{"formula": "MgZrCuAg", "sg": "F-43m", "xc": "DFT-r2SCAN", "unscreened plasma energy of free electrons [eV]": 4.24, "lowest plasmon [eV]": 12.81, "sunlight absorbed by an opaque piece [%]": 44, "daylight through a 10 nm film [%]": 32, "mean interband ε2 from 800 to 2500 nm": 32}
{"formula": "Nb2Ba3O5S2", "sg": "#139", "xc": "DFT-r2SCAN", "unscreened plasma energy of free electrons [eV]": 2.99, "least unscreened plasma energy over polarisations [eV]": 0.39, "lowest plasmon [eV]": 1.57, "width of clear window above plasmon [eV]": 1.32, "sunlight absorbed by an opaque piece [%]": 58, "daylight through a 10 nm film [%]": 93}
{"formula": "GaPd6Ba2Ge", "sg": "#12", "xc": "DFT-r2SCAN", "unscreened plasma energy of free electrons [eV]": 3.04, "least unscreened plasma energy over polarisations [eV]": 2.72, "lowest plasmon [eV]": 10.50, "sunlight absorbed by an opaque piece [%]": 48, "daylight through a 10 nm film [%]": 25, "width of hyperbolic range [eV]": 0.00}
{"formula": "ZnCuPd", "sg": "#11", "xc": "DFT-r2SCAN", "unscreened plasma energy of free electrons [eV]": 7.53, "least unscreened plasma energy over polarisations [eV]": 7.42, "plasmonic quality −ε1/ε2 at 633 nm": 0.59, "sunlight absorbed by an opaque piece [%]": 28, "daylight through a 10 nm film [%]": 32, "width of hyperbolic range [eV]": 0.00}
{"formula": "Al4IrNiSr2", "sg": "#38", "xc": "DFT-r2SCAN", "unscreened plasma energy of free electrons [eV]": 3.86, "least unscreened plasma energy over polarisations [eV]": 2.65, "lowest plasmon [eV]": 13.38, "plasmonic quality −ε1/ε2 at 633 nm": 0.42, "sunlight absorbed by an opaque piece [%]": 42, "daylight through a 10 nm film [%]": 45}
{"formula": "AlCo2Fe2", "sg": "#166", "xc": "DFT-r2SCAN", "unscreened plasma energy of free electrons [eV]": 6.45, "least unscreened plasma energy over polarisations [eV]": 6.16, "lowest plasmon [eV]": 17.29, "plasmonic quality −ε1/ε2 at 633 nm": 0.13, "sunlight absorbed by an opaque piece [%]": 37, "daylight through a 10 nm film [%]": 26}
{"formula": "Cu4PtPd3", "sg": "#123", "xc": "DFT-r2SCAN", "unscreened plasma energy of free electrons [eV]": 6.31, "least unscreened plasma energy over polarisations [eV]": 5.72, "plasmonic quality −ε1/ε2 at 633 nm": 0.53, "sunlight absorbed by an opaque piece [%]": 33, "daylight through a 10 nm film [%]": 29, "width of hyperbolic range [eV]": 0.00}
{"formula": "La2MgPt2Zn3", "sg": "Cm", "xc": "DFT-r2SCAN", "unscreened plasma energy of free electrons [eV]": 3.50, "least unscreened plasma energy over polarisations [eV]": 2.56, "lowest plasmon [eV]": 12.57, "sunlight absorbed by an opaque piece [%]": 42, "daylight through a 10 nm film [%]": 23, "width of hyperbolic range [eV]": 0.00}
{"formula": "La4YTe5", "sg": "I4/mmm", "xc": "r²SCAN+rVV10", "unscreened plasma energy of free electrons [eV]": 4.36, "least unscreened plasma energy over polarisations [eV]": 3.70, "lowest plasmon [eV]": 10.38, "sunlight absorbed by an opaque piece [%]": 51, "daylight through a 10 nm film [%]": 73, "width of hyperbolic range [eV]": 0.00}
{"formula": "Y4GePTe2", "sg": "#10", "xc": "r²SCAN+rVV10", "unscreened plasma energy of free electrons [eV]": 3.41, "least unscreened plasma energy over polarisations [eV]": 2.91, "lowest plasmon [eV]": 0.97, "width of clear window above plasmon [eV]": 0.00, "sunlight absorbed by an opaque piece [%]": 64, "daylight through a 10 nm film [%]": 45}
{"formula": "Sn2AgMgCa", "sg": "#119", "xc": "DFT-r2SCAN", "unscreened plasma energy of free electrons [eV]": 4.30, "least unscreened plasma energy over polarisations [eV]": 3.57, "lowest plasmon [eV]": 12.23, "sunlight absorbed by an opaque piece [%]": 50, "daylight through a 10 nm film [%]": 26, "width of hyperbolic range [eV]": 0.31}
{"formula": "La4As3S", "sg": "Cmmm", "xc": "r²SCAN+rVV10", "unscreened plasma energy of free electrons [eV]": 3.33, "lowest plasmon [eV]": 1.05, "width of clear window above plasmon [eV]": 0.38, "sunlight absorbed by an opaque piece [%]": 67, "daylight through a 10 nm film [%]": 49, "width of hyperbolic range [eV]": 0.00}
{"formula": "Hf3AsP2", "sg": "#194", "xc": "DFT-r2SCAN", "unscreened plasma energy of free electrons [eV]": 4.23, "least unscreened plasma energy over polarisations [eV]": 4.06, "lowest plasmon [eV]": 19.68, "plasmonic quality −ε1/ε2 at 633 nm": 0.53, "sunlight absorbed by an opaque piece [%]": 40, "daylight through a 10 nm film [%]": 37}
{"formula": "Pt7Cu3", "sg": "C2/m", "xc": "DFT-r2SCAN", "unscreened plasma energy of free electrons [eV]": 4.66, "least unscreened plasma energy over polarisations [eV]": 3.68, "plasmonic quality −ε1/ε2 at 633 nm": 0.83, "sunlight absorbed by an opaque piece [%]": 24, "daylight through a 10 nm film [%]": 19, "width of hyperbolic range [eV]": 0.00}
{"formula": "Cu2PdMg", "sg": "#123", "xc": "DFT-r2SCAN", "unscreened plasma energy of free electrons [eV]": 6.22, "least unscreened plasma energy over polarisations [eV]": 4.97, "lowest plasmon [eV]": 9.18, "plasmonic quality −ε1/ε2 at 633 nm": 1.1, "sunlight absorbed by an opaque piece [%]": 30, "daylight through a 10 nm film [%]": 33}
{"formula": "Sn6Au2Pt", "sg": "#162", "xc": "DFT-r2SCAN", "unscreened plasma energy of free electrons [eV]": 5.21, "least unscreened plasma energy over polarisations [eV]": 5.13, "lowest plasmon [eV]": 12.52, "plasmonic quality −ε1/ε2 at 633 nm": 0.45, "sunlight absorbed by an opaque piece [%]": 28, "daylight through a 10 nm film [%]": 16}
{"formula": "MoNb5Ta2", "sg": "#139", "xc": "DFT-r2SCAN", "unscreened plasma energy of free electrons [eV]": 7.36, "least unscreened plasma energy over polarisations [eV]": 6.76, "lowest plasmon [eV]": 11.47, "plasmonic quality −ε1/ε2 at 633 nm": 0.09, "sunlight absorbed by an opaque piece [%]": 32, "daylight through a 10 nm film [%]": 21}
{"formula": "ZnAgMg3", "sg": "#59", "xc": "DFT-r2SCAN", "unscreened plasma energy of free electrons [eV]": 6.89, "least unscreened plasma energy over polarisations [eV]": 6.28, "lowest plasmon [eV]": 10.52, "plasmonic quality −ε1/ε2 at 633 nm": 1.3, "sunlight absorbed by an opaque piece [%]": 20, "daylight through a 10 nm film [%]": 19}
{"formula": "InZn3Rh4", "sg": "#166", "xc": "DFT-r2SCAN", "unscreened plasma energy of free electrons [eV]": 6.17, "lowest plasmon [eV]": 18.46, "sunlight absorbed by an opaque piece [%]": 39, "daylight through a 10 nm film [%]": 26, "width of hyperbolic range [eV]": 0.00, "mean interband ε2 from 800 to 2500 nm": 15}
{"formula": "SnAg4Sr2Sb3", "sg": "#115", "xc": "r²SCAN+rVV10", "unscreened plasma energy of free electrons [eV]": 3.32, "least unscreened plasma energy over polarisations [eV]": 1.53, "lowest plasmon [eV]": 12.07, "sunlight absorbed by an opaque piece [%]": 49, "daylight through a 10 nm film [%]": 36, "width of hyperbolic range [eV]": 0.35}
{"formula": "Co3MnN", "sg": "#221", "xc": "DFT-r2SCAN", "unscreened plasma energy of free electrons [eV]": 2.95, "lowest plasmon [eV]": 12.95, "sunlight absorbed by an opaque piece [%]": 52, "daylight through a 10 nm film [%]": 22, "mean interband ε2 from 800 to 2500 nm": 15}
{"formula": "Sc3AsP2", "sg": "#62", "xc": "DFT-r2SCAN", "unscreened plasma energy of free electrons [eV]": 2.57, "least unscreened plasma energy over polarisations [eV]": 2.52, "lowest plasmon [eV]": 0.64, "width of clear window above plasmon [eV]": 0.00, "sunlight absorbed by an opaque piece [%]": 58, "daylight through a 10 nm film [%]": 32}
{"formula": "AlPtSr2O6", "sg": "#2", "xc": "DFT-r2SCAN", "unscreened plasma energy of free electrons [eV]": 2.31, "lowest plasmon [eV]": 1.12, "width of clear window above plasmon [eV]": 1.94, "sunlight absorbed by an opaque piece [%]": 78, "daylight through a 10 nm film [%]": 90, "width of hyperbolic range [eV]": 0.00}
{"formula": "MgRu2Sb", "sg": "Fm-3m", "xc": "DFT-r2SCAN", "unscreened plasma energy of free electrons [eV]": 5.73, "lowest plasmon [eV]": 1.36, "width of clear window above plasmon [eV]": 0.00, "sunlight absorbed by an opaque piece [%]": 47, "daylight through a 10 nm film [%]": 26, "mean interband ε2 from 800 to 2500 nm": 3.1}